{"formula": "Ca3MgSi2", "sg": "Pmn21", "xc": "HSE06", "calculated smallest direct gap [eV]": 0.61}
{"formula": "InGaTe5", "sg": "I-4", "xc": "HSE06", "calculated smallest direct gap [eV]": 1.54}
{"formula": "BeF2", "sg": "P41212", "xc": "r²SCAN+rVV10", "calculated smallest direct gap [eV]": 9.34}
{"formula": "KBeAs", "sg": "P4/nmm", "xc": "HSE06", "calculated smallest direct gap [eV]": 1.65, "density ρ [g cm⁻³]": 3.16, "decomposition energy (negative if stable) [meV/atom]": 77}
{"formula": "CuSi2P3", "sg": "Imm2", "xc": "HSE06+D3", "calculated smallest direct gap [eV]": 0.21, "density ρ [g cm⁻³]": 3.40, "decomposition energy (negative if stable) [meV/atom]": 7}
{"formula": "LiNdTi2O6", "sg": "Pbcm", "xc": "HSE06", "remark": "4f levels left out", "calculated smallest direct gap [eV]": 4.25}
{"formula": "BiBTeO5", "sg": "P1", "xc": "HSE06", "calculated smallest direct gap [eV]": 3.71}
{"formula": "TlAgHgTe2", "sg": "Pnma", "xc": "HSE06", "calculated smallest direct gap [eV]": 0.91}
{"formula": "Zr(SeO3)2", "sg": "P-3", "xc": "HSE06", "calculated smallest direct gap [eV]": 5.57}
{"formula": "BaS2", "sg": "C2/c", "xc": "r²SCAN+rVV10", "calculated smallest direct gap [eV]": 1.95}
{"formula": "TlAlF4", "sg": "C2/c", "xc": "HSE06", "calculated smallest direct gap [eV]": 5.65, "density ρ [g cm⁻³]": 5.99, "decomposition energy (negative if stable) [meV/atom]": -12, "experiment": "TlAlF4 (phase not stated): density = 6.1 g/cm³"}
{"formula": "AlPS4", "sg": "I222", "xc": "HSE06", "calculated smallest direct gap [eV]": 3.75}